First-principles data

| Compound | Symmetry | System | Functional | Remark | Result |
|---|---|---|---|---|---|
| PdNi | R-3m, no. 166 | (11-20) surface plane, 4.0 Å film | GGA-PBE | - | work function 4.64 eV |
| Hf2SiGe3N8 | Cm, no. 8 | - | GGA-PBEsol | - | mean distance from Ge to its 3 nearest neighbours 1.956 Å; mean distance from Si to its 3 nearest neighbours 1.894 Å |
| AgPdAl2 | Fm-3m, no. 225 | Si substituting for Al (Si_{Al}), 6.25% Si | GGA-PBE | - | density of states within about 0.4 eV of the Fermi level 0.235 states/eV per atom |
| SnGe | P-3m1, no. 164 | P substituting for Ge (P_{Ge}), 1 in 18 | r²SCAN | - | lattice constant a 4.326 Å; lattice constant c 7.161 Å; mean distance from the doped site to its 4 nearest neighbours 2.562 Å; change in volume per atom 0.048 % |
| NiWO4 (nickel tungsten oxide) | P2/c, no. 13 | (0 0 1) surface plane, 9.8 Å film | GGA-PBEsol | - | largest spin moment on one atom 1.538 μB |
| KLuF4 | R-3m | (11-20) surface, 7.8 Å film | GGA-PBEsol | - | electron affinity 1.32 eV |
| LaMn2Si2 | I4/mmm | (101) surface, 3.8 Å film | GGA-PBE | - | magnetic moment 1.23 μB/atom |
| CsAlO2 (caesium aluminate) | Fd-3m, no. 227 | - | LDA | - | formation energy -2.83 eV/atom |
| HfZrO4 (hafnium zirconate) | I41/a, no. 88 | - | SevenNet-0 (machine-learned potential) | - | volume 11.5 Å³/atom |
| CsRbSnF6 | P3m1, no. 156 | (11-20) surface plane, 9.3 Å film | revPBE | - | electron affinity 2.87 eV |
| CoCuAl | F-43m, no. 216 | - | GGA-PBEsol | - | density of states within about 0.2 eV of the Fermi level 0.870 states/eV per atom; mean Fermi velocity 2.897 10⁵ m/s; largest spin moment on one atom 0.000 μB; spin polarisation near the Fermi level -21.69 % |
| HfCoNiSi2 | I-4m2, no. 119 | (1 0 0) surface plane, 3.7 Å film | GGA-PBEsol | doubtful: the cells may differ in a second way, such as a distortion that only some of them made, so their differences needn't come from the stated change | work function 4.47 eV |
| ScIn3N4 | P-43m, no. 215 | O substituting for N (O_{N}), 1 in 16 | GGA-PBEsol | - | substitution energy -2.60 eV |
| TiN (titanium(III) nitride) | - | (0 0 1) surface plane, 10.6 Å film | PET-OMAD-S (machine-learned potential) | - | surface energy 1.37 J/m2 |
| Sn3SiS4Se4 | - | sheet | PET-MAD-S 1.6+D3(BJ) (machine-learned potential) | - | mean in-plane Young's modulus of the sheet 66.65 N/m |
| In2GaSb3 | Imm2, no. 44 | (0 1 0) surface plane, 6.8 Å film | HSE | - | ionization potential 4.86 eV |